Computed values

rhombohedral SnSiGe₂ (space group R3m), B substitutional on Si (B_Si) (site 2 of 2), 1 in every 8 substituted / LDA (remark: doubtful: it includes the strain energy of another functional's geometry) / substitution energy: 1.16 eV
orthorhombic CdHg₃Te₄ (space group Pmm2), Ga substitutional on Hg (Ga_Hg) (site 1 of 4), 1 in every 12 substituted / PBEsol (remark: doubtful) / substitution energy: 0.06 eV
trigonal GaAlN₂ (space group P3m1), C substitutional on N (C_N) (next to 1 Al and 3 Ga), 1 in every 18 substituted / SevenNet-0 (machine-learned potential) / substitution energy: 3.22 eV
monoclinic SiGe (space group Cm), Ga substitutional on Si (Ga_Si) (site 2 of 4), 1 in every 16 substituted / PBEsol / substitution energy: 0.38 eV